First-principles data

1. HfN (space group Fm-3m), Rh migration by the interstitial mechanism: optB86b-vdW on r²SCAN geometries (remark: not checked against measurements) migration barrier (in all three dimensions) 0.83 eV, solution energy at the highest saddle (against bulk Rh) 9.12 eV, energy of the true interstitial above the lowest form, where it takes a host atom's site 0.58 eV, migration barrier as a true interstitial, never resting on a host atom's site 0.25 eV
2. ScAl (space group Pm-3m), copper diffusing by the vacancy mechanism, occupying the Al lattice site, associated with a missing Al atom: optB86b-vdW on r²SCAN geometries (remark: not checked against measurements; the whole cell distorts, so it may depend on the cell's size; activation energies built on it missed their lab check) migration barrier (in all three dimensions) 2.51 eV, top of the highest hop in which the guest moves (above the lowest guest-vacancy pair) 2.51 eV
3. RhAl (rhodium aluminide) (space group Pm-3m), platinum diffusing by the vacancy mechanism, occupying the Rh lattice site, associated with a missing Rh atom: PBEsol on r²SCAN geometries (remark: not checked against measurements; an upper bound; activation energies built on it missed their lab check) migration barrier (in all three dimensions) 3.64 eV, top of the highest hop in which the guest moves (above the lowest guest-vacancy pair) 3.50 eV
4. IrAl (space group Pm-3m), chromium diffusing by the vacancy mechanism, occupying the Al lattice site, associated with a missing Al atom: r²SCAN (remark: not checked against measurements; the ideal crystal is unstable in this method; activation energies built on it missed their lab check) migration barrier (in all three dimensions) 3.48 eV, top of the highest hop in which the guest moves (above the lowest guest-vacancy pair) 3.48 eV
5. IrO2 (iridium(IV) oxide) (space group P42/mnm), palladium diffusing by the vacancy mechanism, occupying the Ir lattice site, associated with a missing Ir atom: optB86b-vdW on r²SCAN geometries (remark: not checked against measurements; a structure wasn't relaxed in its final electronic state; activation energies built on it missed their lab check) migration barrier (along [110]) 4.31 eV, upper bound on the migration barrier (in all three dimensions) 4.35 eV, top of the highest hop in which the guest moves (above the lowest guest-vacancy pair) 3.12 eV
6. Ti2N (space group P42/mnm), V migration by the interstitial mechanism: optB86b-vdW on r²SCAN geometries (remark: not checked against measurements) migration barrier (along [001]) 0.31 eV, migration barrier (in all three dimensions) 1.22 eV, solution energy at the highest saddle (against bulk V) 4.69 eV
7. diffusion of the pair of substitutional Cl and a vacancy on Ru sites along the Σ3 (112)[1-10] symmetric tilt grain boundary in CsCl-type RuAl: RPBE (remark: not checked against measurements; a path might leave an antisite behind) migration barrier (along [1-10]) 2.79 eV, migration barrier (along [11-1]) 3.04 eV, migration barrier in the easiest direction minus the bulk's 0.64 eV, migration barrier in the easiest direction minus the bulk's, plus the segregation energy -0.86 eV
8. Mo3Al (space group Pm-3n), zinc diffusing by the vacancy mechanism, occupying the Mo lattice site, associated with a missing Mo atom: r²SCAN (remark: not checked against measurements; an upper bound; activation energies built on it missed their lab check) migration barrier (in all three dimensions) 3.43 eV, top of the highest hop in which the guest moves (above the lowest guest-vacancy pair) 1.81 eV
9. diffusion of the interstitial N along the coincidence interface of RuAl(110) with Si-terminated 3C-SiC(111), 13:20 heterointerface supercell, azimuthal angle 16.1°, misfit strain of 0.8% and -1.3% accommodated in SiC: r²SCAN (remark: this method missed its lab check; an idealized interface) migration barrier (along [001]) 2.45 eV, migration barrier (along [1-10]) 2.45 eV, migration barrier in the easiest direction minus the bulk's 0.48 eV, migration barrier in the easiest direction minus the bulk's, plus the segregation energy -0.91 eV
10. HfSiO4 (hafnium(IV) silicate) (space group I41/amd), sulfur hopping between interstitial positions, path: the lowest for long-range travel along one line, charge +2: HSE (remark: not checked against measurements) migration barrier 1.65 eV, migration volume (positive if pressure raises the barrier) 3.2 Å³, slope of the migration barrier with tensile biaxial strain in the (001) plane -199 meV/%, slope of the migration barrier with tensile strain under uniaxial stress along [100] (minimum over orientations) -104 meV/%, slope of the migration barrier with tensile strain under uniaxial stress along [100] (maximum over orientations) -86 meV/%
11. Ta4N3 (space group I4/mmm), aluminum hopping between interstitial positions, vacancy-ordered rock-salt structure: optB86b-vdW on r²SCAN geometries (remark: not checked against measurements) migration barrier (within the (001) plane) 3.12 eV, upper bound on the migration barrier (in all three dimensions) 4.31 eV, solution energy at the highest saddle (against bulk Al) 8.71 eV
12. ZrB2 (zirconium boride) (space group P6/mmm), sodium hopping between interstitial positions: optB86b-vdW on r²SCAN geometries (remark: not checked against measurements) migration barrier (within the (001) plane) 0.74 eV, migration barrier (in all three dimensions) 1.92 eV
13. Al8Mo3 (space group C2/m), Mo(i) center, unit cell angle β = 101°: GGA-PBEsol (remark: the same calculation in r2SCAN missed its lab check on diffusion in compounds; its lowest form is Mo on Al's site plus Al interstitial; a lower path may exist) migration barrier (along a) 0.85 eV, activation energy of diffusion, formation plus migration (along a, stoichiometric crystal at 300 °C) 6.16 eV, saddle-point energy relative to the unreconstructed defect (along a) 0.58 eV, migration barrier (along b) 0.80 eV, activation energy of diffusion, formation plus migration (along b, stoichiometric crystal at 300 °C) 6.11 eV, saddle-point energy relative to the unreconstructed defect (along b) 0.53 eV
14. diffusion of the interstitial B along the coincidence interface of Al3Sc(111) with Ti-terminated TiN(111), 1:4 heterointerface supercell, azimuthal angle 0°, misfit strain of -3.4% and -3.4% accommodated in TiN: r²SCAN (remark: this method missed its lab check; an idealized interface) migration barrier (along [10-1]) 1.42 eV, migration barrier (along [-12-1]) 1.42 eV, migration barrier in the easiest direction minus the bulk's -0.32 eV, migration barrier in the easiest direction minus the bulk's, plus the segregation energy -0.77 eV
15. NbB2 (space group P6/mmm), Pt migration by the vacancy mechanism, on Nb's site, paired with a vacancy of Nb: RPBE on r²SCAN geometries (remark: not checked against measurements; activation energies built on it missed their lab check) migration barrier (within the (001) plane) 4.86 eV, upper bound on the migration barrier (in all three dimensions) 7.39 eV, top of the highest hop in which the guest moves (above the lowest guest-vacancy pair) 0.51 eV
16. Ta2C (space group P-3m1), Pd migration by the interstitial mechanism: PBEsol on r²SCAN geometries (remark: not checked against measurements) migration barrier (within the (001) plane) 3.71 eV, upper bound on the migration barrier (in all three dimensions) 3.79 eV, solution energy at the highest saddle (against bulk Pd) 9.10 eV
17. Ti5Si3 (pentatitanium trisilicide) (space group P63/mcm), iron hopping between interstitial positions: PBEsol on r²SCAN geometries (remark: not checked against measurements) migration barrier (along [001]) 0.34 eV, migration barrier (in all three dimensions) 2.14 eV, solution energy at the highest saddle (against bulk Fe) 1.15 eV
18. diffusion of the pair of substitutional Mg and a vacancy on Ni sites along the Σ5 (310)[001] symmetric tilt grain boundary in CsCl-type NiAl: RPBE (remark: not checked against measurements; a lower path may exist) migration barrier (along [001]) 1.93 eV
19. IrSi (iridium monosilicide) (space group Pnma), gallium diffusing by the vacancy mechanism, at a Si lattice site with a paired Si vacancy, cell axes ordered b < a < c: PBEsol on r²SCAN geometries (remark: not checked against measurements; activation energies built on it missed their lab check) migration barrier (along [010]) 1.16 eV, upper bound on the migration barrier (in all three dimensions) 1.82 eV, top of the highest hop in which the guest moves (above the lowest guest-vacancy pair) 0.74 eV
20. zincblende gallium monophosphide (space group F-43m), antimony hopping between interstitial positions, path: the lowest for long-range travel, charge -1: r²SCAN (remark: not checked against measurements) migration barrier 1.79 eV
21. diffusion of the interstitial N along the coincidence interface of tetragonal MoSi2(110) with Ru(0001), 7:19 surface cells in registry, relative rotation 4.2°, ruthenium strained by 1.6% and 1.3%: RPBE (remark: the same calculation in r2SCAN missed its lab check; an idealized interface) migration barrier (along [-111]) 1.52 eV, migration barrier (in the plane, perpendicular to [-111]) 1.52 eV, migration barrier in the easiest direction minus the bulk's 0.65 eV, migration barrier in the easiest direction minus the bulk's, plus the segregation energy -1.54 eV
22. AuAl2 (space group Fm-3m), Sn migration by the vacancy mechanism, on Al's site, paired with a vacancy of Al: RPBE on r²SCAN geometries (remark: not checked against measurements; activation energies built on it missed their lab check) migration barrier (in all three dimensions) 0.89 eV, top of the highest hop in which the guest moves (above the lowest guest-vacancy pair) 0.81 eV
23. TaSi2 (space group P6222), Bi migration by the vacancy mechanism, on Si's site, paired with a vacancy of Si: r²SCAN (remark: not checked against measurements; activation energies built on it missed their lab check) migration barrier (along [001]) 1.48 eV, upper bound on the migration barrier (in all three dimensions) 1.55 eV, top of the highest hop in which the guest moves (above the lowest guest-vacancy pair) 0.63 eV
24. V2AlC (space group P63/mmc), Ir migration by the vacancy mechanism, on Al's site, paired with a vacancy of Al: optB86b-vdW on r²SCAN geometries (remark: not checked against measurements; activation energies built on it missed their lab check) migration barrier (within the (001) plane) 1.10 eV, top of the highest hop in which the guest moves (above the lowest guest-vacancy pair) 1.10 eV
25. diffusion of the pair of substitutional Cu and a vacancy on Al sites along the Σ5 (310)[001] symmetric tilt grain boundary in L12 Al3Sc: GGA-PBEsol (remark: not checked against measurements) migration barrier (along [001]) 1.21 eV, migration barrier (along [1-30]) 2.21 eV, migration barrier in the easiest direction minus the bulk's 0.05 eV, migration barrier in the easiest direction minus the bulk's, plus the segregation energy -1.64 eV
26. diffusion of the pair of substitutional As and a vacancy on Si sites along the (011) twin boundary in MnP-type NiSi: RPBE (remark: not checked against measurements) migration barrier (along [100]) 1.29 eV, migration barrier (along [01-1]) 1.29 eV, migration barrier in the easiest direction minus the bulk's -0.09 eV, migration barrier in the easiest direction minus the bulk's, plus the segregation energy -0.32 eV
27. hexagonal lanthanum sesquioxide (space group P-3m1), platinum hopping between interstitial positions, path: the lowest for long-range travel within one plane, charge 0: GGA-PBEsol (remark: not checked against measurements) migration barrier 0.88 eV
28. diffusion of the Al self-interstitial along the coincidence interface of IrAl(110) with O-terminated α-quartz SiO2(0001), 10:6 heterointerface supercell, azimuthal angle 0°, misfit strain of 1.4% and -0.6% accommodated in SiO2: GGA-PBEsol (remark: the same calculation in r2SCAN missed its lab check; an idealized interface) migration barrier (along [001]) 2.41 eV, migration barrier (along [1-10]) 2.22 eV, migration barrier in the easiest direction minus the bulk's 1.71 eV, migration barrier in the easiest direction minus the bulk's, plus the segregation energy -8.47 eV
29. diffusion of the pair of substitutional Cl and a vacancy on Si sites along the (211) twin boundary in C11b MoSi2: GGA-PBEsol (remark: not checked against measurements) migration barrier (along [1-20]) 2.23 eV, migration barrier (along [21-5]) 2.23 eV, migration barrier in the easiest direction minus the bulk's 0.83 eV
30. NbSi2 (niobium disilicide) (space group P6222), ruthenium diffusing by the vacancy mechanism, occupying the Nb lattice site, associated with a missing Nb atom: PBEsol on r²SCAN geometries (remark: not checked against measurements; an upper bound; activation energies built on it missed their lab check) migration barrier (along [001]) 5.16 eV, upper bound on the migration barrier (in all three dimensions) 5.50 eV, top of the highest hop in which the guest moves (above the lowest guest-vacancy pair) 4.32 eV
31. C-type yttrium sesquioxide, sulfur hopping between interstitial positions, path: the lowest for long-range travel, charge +2: GGA-PBEsol (remark: not checked against measurements) migration barrier 1.18 eV, migration volume (positive if pressure raises the barrier) -1.2 Å³, slope of the migration barrier with tensile biaxial strain in the (001) plane (minimum over orientations) -58 meV/%, slope of the migration barrier with tensile biaxial strain in the (001) plane (maximum over orientations) 108 meV/%, slope of the migration barrier with tensile strain under uniaxial stress along [110] (minimum over orientations) -96 meV/%, slope of the migration barrier with tensile strain under uniaxial stress along [110] (maximum over orientations) 79 meV/%
32. zinc-blende GaAs (space group F-43m), S migration by the vacancy mechanism, path: the lowest for long-range travel, on As's site, paired with a vacancy of As, charge -2: HSE migration barrier 3.10 eV